With r2SCAN+rVV10, we obtain for monoclinic C12H14Br2SiZr (space group No. 15) an effective mass of holes in the c direction of 2.8 mₑ and a m*_h,b of 3.1 mₑ.

Calculations on hexagonal BaSrReN3 (space group No. 194) with r2SCAN yield a hole effective mass m_h* in the (001) plane of 25 mₑ and an effective mass of holes in the c direction of 0.40 mₑ.

Calculations on triclinic C20H15OPS2 (space group No. 2) with r2SCAN+rVV10 yield a m*_h,b of 2.1 mₑ.

With r2SCAN, we obtain for monoclinic Ag2CdSiSe2S2 (space group No. 5) a m*_h,b of 0.71 mₑ, an effective mass of holes in the c direction of 0.75 mₑ and an effective mass of holes normal to the (100) plane of 10 mₑ.

Calculations on tetragonal KBaTaO4 (space group No. 107) with r2SCAN yield a hole effective mass m_h* in the (001) plane of 1.8 mₑ and an effective mass of holes in the c direction of 7.3 mₑ.

Calculations on triclinic BaC2O4 (space group No. 2) with r2SCAN yield a hole mass 26° off [10−1] of 1.4 mₑ, a hole mass 19° off the (010) normal of 3.1 mₑ and a hole mass 15° off [111] of 7.6 mₑ.

With r2SCAN+rVV10, we obtain for triclinic CoAu2(CN)8·8H2O (space group No. 2) a m_h* along [101] of 6.2 mₑ.

Calculations on MgSnVF6 (space group P-31c) with r2SCAN+U yield a hole effective mass m_h* in the (001) plane of 24 mₑ and an effective mass of holes in the c direction of 17 mₑ.

Calculations on monoclinic La2(SO4)3 (space group No. 15) with r2SCAN yield a hole effective mass at 22° from the normal to the ab plane of 7.2 mₑ and a hole mass 6° off [10−1] of 10 mₑ.

With r2SCAN+rVV10, we obtain for triclinic C23H24Cl2CoN5O2P (space group No. 1) a m*_h,b of 29 mₑ.

With r2SCAN+U, we obtain for triclinic Mn2NbV3(PO4)6 (space group No. 1) a hole mass 3° off [011] of 19 mₑ.

Calculations on monoclinic KFeInF6 (space group No. 15) with r2SCAN+U yield an a-axis hole effective mass of 48 mₑ.

Calculations on Pa2ICl8 (space group C2/m) with r2SCAN+rVV10 yield a hole band mass in a direction inclined at 4° to [001] of 9.7 mₑ and an effective mass of holes at 4° to the bc-plane normal of 36 mₑ.

Calculations on Cs2Na2ThSe4 (space group C2/m) with r2SCAN+rVV10 yield a m*_h,b of 1.3 mₑ, a hole mass 4° off the a-axis of 2.2 mₑ and a hole effective mass at 4° from the normal to the ab plane of 10 mₑ.

Calculations on monoclinic NaTlBeCl4 (space group No. 11) with r2SCAN+rVV10 yield a hole effective mass perpendicular to the ab plane of 0.76 mₑ, a m*_h,b of 1.5 mₑ and an a-axis hole effective mass of 1.6 mₑ.

With r2SCAN+rVV10, we obtain for hexagonal Cs6CaS4 (space group No. 186) a hole effective mass m_h* in the (001) plane of 1.7 mₑ and an effective mass of holes in the c direction of 1.9 mₑ.

Calculations on RbCoTiSe3 (space group P21/m) with r2SCAN yield a m_h* along [101] of 1.5 mₑ and a m*_h,b of 1.8 mₑ.

With r2SCAN, we obtain for Rb3Dy2TmO6 (space group C2/m) a hole mass 2° off the a-axis of 1.9 mₑ, a m*_h,b of 2.0 mₑ and a hole effective mass at 2° from the normal to the ab plane of 3.5 mₑ.

With r2SCAN+rVV10, we obtain for C6H9ClN2O6P2 (space group P-1) a hole mass 14° off [1−11] of 2.9 mₑ, a hole mass 18° off [10−1] of 7.3 mₑ and a hole mass 17° off the (010) normal of 24 mₑ.

With r2SCAN+rVV10, we obtain for tetragonal Ba2CuO2I2 (space group No. 139) a hole effective mass m_h* in the (001) plane of 0.88 mₑ and an effective mass of holes in the c direction of 1.9 mₑ.

Calculations on monoclinic NaCa2ScBr8 (space group No. 10) with r2SCAN+rVV10 yield a hole mass 21° off the a-axis of 2.1 mₑ, a hole effective mass at 21° from the normal to the ab plane of 4.0 mₑ and a m*_h,b of 6.0 mₑ.

Calculations on orthorhombic AgBi2InSe5 (space group No. 36) with r2SCAN+rVV10 yield an a-axis hole effective mass of 0.33 mₑ, a m*_h,b of 2.8 mₑ and an effective mass of holes in the c direction of 4.2 mₑ.

With r2SCAN+rVV10, we obtain for monoclinic AgPd3Cl8 (space group No. 12) an effective mass of holes normal to the (100) plane of 1.2 mₑ, a m*_h,b of 2.4 mₑ and an effective mass of holes in the c direction of 3.3 mₑ.

With r2SCAN+rVV10, we obtain for tetragonal Ba2OSe (space group No. 129) a hole effective mass m_h* in the (001) plane of 7.1 mₑ and an effective mass of holes in the c direction of 0.48 mₑ.

Calculations on monoclinic CsLaP4O12 (space group No. 4) with r2SCAN yield a m*_h,b of 11 mₑ and a hole mass 4° off the a-axis of 28 mₑ.

With r2SCAN, we obtain for SrIn2As2O7 (space group R32) a hole effective mass m_h* in the (001) plane of 4.8 mₑ and an effective mass of holes in the c direction of 3.1 mₑ.

With r2SCAN, we obtain for orthorhombic Eu2BiInO7 (space group No. 74) a m*_h,b of 1.5 mₑ, an a-axis hole effective mass of 5.5 mₑ and an effective mass of holes in the c direction of 12 mₑ.

Calculations on Bi6MgO4(AsO4)4 (space group P-1) with r2SCAN yield a hole mass 10° off [111] of 3.1 mₑ, a hole mass 20° off [1−11] of 5.2 mₑ and a hole mass 19° off [10−1] of 11 mₑ.

Calculations on tetragonal Ra2La2Cu2Ti2O11 (space group No. 123) with r2SCAN yield a hole effective mass m_h* in the (001) plane of 0.39 mₑ.

Calculations on monoclinic C14H12CdN4OS2 (space group No. 15) with r2SCAN+rVV10 yield a hole mass 29° off [101] of 1.0 mₑ, a m*_h,b of 4.3 mₑ and a hole mass 10° off [10−1] of 10 mₑ.

Calculations on Ru2O2F3 (space group C2/c) with r2SCAN yield a hole band mass in a direction inclined at 4° to [001] of 0.60 mₑ, a m*_h,b of 9.8 mₑ and an effective mass of holes at 4° to the bc-plane normal of 12 mₑ.

With r2SCAN+rVV10, we obtain for C14H15BrO (space group P21) a m*_h,b of 4.5 mₑ and an a-axis hole effective mass of 38 mₑ.